Ta₅V₂ [R-3m] / PET-OMat-S (machine-learned potential) (remark: without LO-TO splitting) / top zone-centre optical mode 197 1/cm
Cr₆CoNi [P-6m2] / MEAM (force field) (remark: without LO-TO splitting) / top zone-centre optical mode 212 1/cm
Sc₃AlGaN₅ [Imm2] / PET-MAD-S 1.6 (machine-learned potential) (remark: without LO-TO splitting) / top zone-centre optical mode 723 1/cm
K₂TiBr₄I₂ [C2/m] / PET-OMat-S (machine-learned potential) (remark: without LO-TO splitting) / top zone-centre optical mode 247 1/cm
CdZn4SSe4 [I-4m2] / Stillinger-Weber (force field) (remark: without LO-TO splitting) / top zone-centre optical mode 426 1/cm
C10H2Cl2O2S2 [P21/c], at 8 GPa / r2SCAN+D3(BJ) (remark: without LO-TO splitting) / top zone-centre optical mode 3321 1/cm
Nb₃Ag [P4/nmm] / DFT-HSE06 (remark: without LO-TO splitting) / top zone-centre optical mode 237 1/cm
BaAgCuSb₂ [P4/nmm] / DFT-PBEsol (remark: without LO-TO splitting) / top zone-centre optical mode 179 1/cm
Ca₃Ag₃SbP₂ [P-6], in the Ca₃Ag₃AsP₂ lattice / DFT-PBEsol (remark: without LO-TO splitting) / top zone-centre optical mode 271 1/cm
COTe [R3m], +2% [11-20] uniaxial strain / rVV10 (remark: doubtful: the differences between the cells may be largely numerical noise or rounding; without LO-TO splitting) / top zone-centre optical mode 1876 1/cm
NiCr₂SnO₆ [R3] / SevenNet-0 (machine-learned potential) (remark: without LO-TO splitting) / top zone-centre optical mode 602 1/cm
La2Ir4GeSi3 [P-4m2] / PET-OMat-S (machine-learned potential) (remark: without LO-TO splitting) / top zone-centre optical mode 411 1/cm
C₂₈H₂₂O₂S₄ [P2₁/c], pressure: 1.5 GPa / HSE06+D3(BJ) (remark: doubtful: the cell isn't fully relaxed; without LO-TO splitting) / top zone-centre optical mode 3280 1/cm
Nb5In11 [P4mm] / MACE-MPA-0 (machine-learned potential) (remark: without LO-TO splitting) / top zone-centre optical mode 173 1/cm
RhInCu2 [Pmm2] / DFT-PBEsol (remark: without LO-TO splitting) / top zone-centre optical mode 243 1/cm
Hg₂Cd₃SSe₄ [R3m] / PET-MAD-S 1.6 (machine-learned potential) (remark: without LO-TO splitting) / top zone-centre optical mode 263 1/cm